Simulation summary

formula  system  theory  remark  charge state stable throughout the band gap of amorphous InGa₃Zn₂O₈ [e]
interstitial H near the a-HfO₂/a-InGa₃Zn₂O₈ interface  1.9 Å into the amorphous InGa3Zn2O8 from interface 2, bonded to 1 O at charge +1, bonded to 1 In at charge -1  TASK  one site in one model; shallow levels aren't counted; includes a wider rearrangement of the stack  1